First-principles data

DFT-r2SCAN gives Co substituting for Ni (Co_Ni) (next to 2 Ni and 10 Pt) in orthorhombic Pt13Ni3 in Amm2, #38 (1 out of 6) an electronic DOS in a window of about ±0.4 eV centered on the Fermi energy of 1.113 states/eV per atom, a spin polarization near the Fermi level of -29.20 %, a net μ_spin per cell of 14.62 μ_B and a max. atomic spin moment ms of 2.270 μ_B. SOGGA gives Ge substituting for Ga (Ge_Ga) in cubic Mn2CoGa in F-43m, #216 (1 out of 8) an electronic DOS in a window of about ±0.4 eV centered on the Fermi energy of 1.084 states/eV per atom, a spin polarization near the Fermi level of -26.46 %, a net μ_spin per cell of 57.65 μ_B and a max. atomic spin moment ms of 3.143 μ_B.